DFT results

Formula; Space group; Functional; Result
CeMnO3; Pnma; a learned potential, which relaxed it where DFT didn't; "volume, as a learned potential alone relaxes it 11.82 Å³ per atom; formation energy, as a learned potential alone relaxes it -3.010 eV per atom"
Cs3RbO2; Pm; r2SCAN meta-GGA; magnetic moment 0.00 μB/atom
CsMoCl4; Cmcm; r2SCAN+rVV10; formation energy -1.57 eV/atom
rhombohedral Y3Na3Po2Se4; R3m; r2SCAN+rVV10; magnetic moment 0.00 μB/atom
triclinic manganese chromium oxide (MnCr2O8); P-1; r2SCAN+U; magnetic moment 0.00 μB/atom
tetragonal sodium vanadium oxide (NaVO2); I4_1/a; r2SCAN+U; volume 10.3 Å³/atom
LiFeO2; C2/m; r2SCAN+U; magnetic moment 0.00 μB/atom
YMnFeO4; R3m; r2SCAN+U; volume 12.9 Å³/atom